Boltzmann equation in r2SCAN+rVV10 gives chalcopyrite ZnSiAs₂ a ratio of coherence conductivity κc to total lattice thermal conductivity κL at 300 K (BTE with the r2SCAN functional) of 0.71 %, a r2SCAN Boltzmann-transport lattice thermal conductivity anisotropy (highest/lowest direction) at 300 K of 1.11, a smallest principal value of the lattice thermal conductivity tensor at 300 K from the Boltzmann transport equation with r²SCAN of 21.22 W/mK, an average phonon broadening relative to mode frequency at 300 K from the BTE with the r2SCAN functional of 0.44 % and a BTE-calculated mean phonon thermal conductivity κph at 300 K using the r²SCAN functional of 22.81 W/mK. In the lab, it shows a thermal conductivity of 14 W/(m K) (298 K). Boltzmann equation in r2SCAN+rVV10 gives NbSe4 [P-1] a ratio of coherence conductivity κc to total lattice thermal conductivity κL at 300 K (BTE with the r2SCAN functional) of 1.69 % and an average phonon broadening relative to mode frequency at 300 K from the BTE with the r2SCAN functional of 1.34 %. Boltzmann equation in r2SCAN gives LiZn₂GaS₄ [I4̄2m, tetragonal] a ratio of coherence conductivity κc to total lattice thermal conductivity κL at 300 K (BTE with the r2SCAN functional) of 0.72 %, a r2SCAN Boltzmann-transport lattice thermal conductivity anisotropy (highest/lowest direction) at 300 K of 1.09, a smallest principal value of the lattice thermal conductivity tensor at 300 K from the Boltzmann transport equation with r²SCAN of 15.00 W/mK, an average phonon broadening relative to mode frequency at 300 K from the BTE with the r2SCAN functional of 1.07 % and a BTE-calculated mean phonon thermal conductivity κph at 300 K using the r²SCAN functional of 15.45 W/mK. Boltzmann equation in r2SCAN+rVV10 predicts that BiInTe [Pnma, orthorhombic] has a ratio of coherence conductivity κc to total lattice thermal conductivity κL at 300 K (BTE with the r2SCAN functional) of 2.00 %, a r2SCAN Boltzmann-transport lattice thermal conductivity anisotropy (highest/lowest direction) at 300 K of 3.66, a smallest principal value of the lattice thermal conductivity tensor at 300 K from the Boltzmann transport equation with r²SCAN of 1.15 W/mK, an average phonon broadening relative to mode frequency at 300 K from the BTE with the r2SCAN functional of 1.00 % and a BTE-calculated mean phonon thermal conductivity κph at 300 K using the r²SCAN functional of 2.40 W/mK.